Task: estimate the PBEsol on rescaled r2SCAN geometries result for an isolated 1.9 nm thick (111) slab of metallic silver (Fm3̄m) (8-layer slab at 300 K, current in the [12̄1] direction) (remark: not checked against measurements).
Answer: width-normalized ballistic conductance at ΔEF = -0.2 eV 20.2 G₀/nm, width-normalized ballistic conductance at ΔEF = -0.1 eV 20.5 G₀/nm, width-normalized ballistic conductance at ΔEF = +0.1 eV 21.1 G₀/nm and width-normalized ballistic conductance at ΔEF = +0.2 eV 21.3 G₀/nm

Q: What does PBEsol + non-self-consistent spin-orbit coupling on rescaled r2SCAN geometries give for an isolated 1.12 nm thick (101̄0) slab of molybdenum monophosphide (P6̄m2) (asymmetric slab of 8 atomic layers, ordered N adlayer of 9.7 atoms/nm² on the P-terminated top surface, T = 300 K, transport along [0001]) (remark: not checked against measurements)?
A: The ballistic conductance per unit width is 8.76 G₀/nm, the ballistic Landauer conductance per cross-sectional area G/A is 0.610 ×10¹⁵ S/m², the ballistic conductance per area normalized to the bulk value is 0.805, the bulk-normalized conductivity (CRTA, same τ as bulk) is 0.708 and the fraction of the adsorbate-free film's ballistic conductance along the same lattice direction is 1.02.

Q: What does RPBE on rescaled r2SCAN geometries give for an isolated 1.48 nm thick (110) slab of ruthenium monoaluminide (Pm3̄m) (7-layer slab at 300 K, current in the [001] direction) (remark: not checked against measurements; functionals differ widely on its moments)?
A: The width-normalized ballistic conductance at ΔEF = -0.2 eV is 24.0 G₀/nm, the width-normalized ballistic conductance at ΔEF = -0.1 eV is 22.8 G₀/nm, the width-normalized ballistic conductance at ΔEF = +0.1 eV is 20.7 G₀/nm and the width-normalized ballistic conductance at ΔEF = +0.2 eV is 18.4 G₀/nm.

Task: estimate the DFT (PBEsol) result for an isolated 4.98 nm thick (111) slab of platinum (Fm3̄m) (22-layer slab at 300 K, current in the [101̄] direction) (remark: not checked against measurements).
Answer: width-normalized ballistic conductance at ΔEF = -0.2 eV 123 G₀/nm, width-normalized ballistic conductance at ΔEF = -0.1 eV 125 G₀/nm, width-normalized ballistic conductance at ΔEF = +0.1 eV 102 G₀/nm and width-normalized ballistic conductance at ΔEF = +0.2 eV 85.9 G₀/nm

Q: What does PBEsol + non-self-consistent spin-orbit coupling on rescaled r2SCAN geometries give for an isolated 1.07 nm thick (0001) slab of elemental ruthenium (P6₃/mmc) (5-layer slab at 300 K, current in the [11̄00] direction) (remark: not checked against measurements)?
A: The ballistic conductance per unit width is 24.2 G₀/nm, the ballistic Landauer conductance per cross-sectional area G/A is 1.77 ×10¹⁵ S/m², the ballistic conductance per area normalized to the bulk value is 1.26 and the bulk-normalized conductivity (CRTA, same τ as bulk) is 1.02.

Q: What does DFT (r2SCAN) give for a free-standing 2.32 nm thick (110) film of Ir (Fm-3m) (17 atomic layers, 300 K, current along [001]) (remark: not checked against measurements)?
A: The width-normalized ballistic conductance at ΔEF = -0.2 eV is 34.5 G₀/nm, the width-normalized ballistic conductance at ΔEF = -0.1 eV is 36.5 G₀/nm, the width-normalized ballistic conductance at ΔEF = +0.1 eV is 38.6 G₀/nm and the width-normalized ballistic conductance at ΔEF = +0.2 eV is 40.8 G₀/nm.

Task: estimate the DFT (r2SCAN) result for a free-standing 1.75 nm thick (110) film of Au (Fm-3m) (12 atomic layers, 300 K, current along [1-10]) (remark: not checked against measurements).
Answer: width-normalized ballistic conductance at ΔEF = -0.2 eV 19.7 G₀/nm, width-normalized ballistic conductance at ΔEF = -0.1 eV 20.0 G₀/nm, width-normalized ballistic conductance at ΔEF = +0.1 eV 20.8 G₀/nm and width-normalized ballistic conductance at ΔEF = +0.2 eV 20.9 G₀/nm

Q: What does PBEsol on rescaled r2SCAN geometries give for an isolated 4.04 nm thick (110) slab of wolfram (Im3̄m) (18-layer slab at 300 K, current in the [001] direction) (remark: not checked against measurements)?
A: The ballistic conductance per unit width is 52.8 G₀/nm, the ballistic Landauer conductance per cross-sectional area G/A is 1.02 ×10¹⁵ S/m², the ballistic conductance per area normalized to the bulk value is 1.03 and the bulk-normalized conductivity (CRTA, same τ as bulk) is 0.939.

Task: estimate the DFT (r2SCAN) result for an isolated 1.86 nm thick (100) slab of nickel monoaluminide (Pm3̄m) (13 atomic planes, both outermost planes Al, [010] transport at 300 K) (remark: not checked against measurements).
Answer: ballistic conductance per unit width 23.2 G₀/nm, ballistic Landauer conductance per cross-sectional area G/A 0.965 ×10¹⁵ S/m², ballistic conductance per area normalized to the bulk value 0.977 and bulk-normalized conductivity (CRTA, same τ as bulk) 0.939

Task: estimate the RPBE on rescaled r2SCAN geometries result for a free-standing 0.5 nm thick (100) film of Ta (Im-3m) (3 atomic layers, 300 K, current along [011]) (remark: not checked against measurements).
Answer: width-normalized ballistic conductance at ΔEF = -0.2 eV 8.16 G₀/nm, width-normalized ballistic conductance at ΔEF = -0.1 eV 7.73 G₀/nm, width-normalized ballistic conductance at ΔEF = +0.1 eV 5.72 G₀/nm and width-normalized ballistic conductance at ΔEF = +0.2 eV 4.29 G₀/nm

Q: What does RPBE on rescaled PBEsol geometries give for a free-standing 1.87 nm thick (111) film of CoAl (Pm-3m) (23 atomic layers, both faces Al-terminated, 300 K, current along [1-21]) (remark: not checked against measurements)?
A: The ballistic conductance per unit width is 10.8 G₀/nm, the ballistic Landauer conductance per cross-sectional area G/A is 0.438 ×10¹⁵ S/m², the ballistic conductance per area normalized to the bulk value is 1.02 and the bulk-normalized conductivity (CRTA, same τ as bulk) is 0.800.

Task: estimate the PBEsol on rescaled r2SCAN geometries result for an isolated 1.02 nm thick (100) slab of scandium trialuminide (Pm3̄m) (5 atomic layers, Al-terminated on both sides, ordered N adlayer of 6 atoms/nm² on the top surface, T = 300 K, transport along [011]) (remark: not checked against measurements).
Answer: ballistic conductance per unit width 5.67 G₀/nm, ballistic Landauer conductance per cross-sectional area G/A 0.431 ×10¹⁵ S/m², ballistic conductance per area normalized to the bulk value 0.748, bulk-normalized conductivity (CRTA, same τ as bulk) 0.574 and fraction of the adsorbate-free film's ballistic conductance along the same lattice direction 0.831